When Y6RhO12 (R-3, no. 148) (at 600 K) is calculated with r²SCAN, the lattice thermal conductivity is 2.3 W/(m K), the isotopically pure lattice thermal conductivity is 2.3 W/(m K), the lattice thermal conductivity in 100 nm grains is 2.0 W/(m K), the lattice thermal diffusivity is 0.81 mm²/s, the isochoric heat capacity is 2.90 MJ/(m³ K) and the heat capacity weighted anharmonic linewidth percent of frequency is 5.6.
When Lu2O2S (P-3m1) (at 300 K) is calculated with r²SCAN, the lattice thermal conductivity (a) is 17 W/(m K), the lattice thermal conductivity (b) is 17 W/(m K) and the lattice thermal conductivity (c) is 11 W/(m K).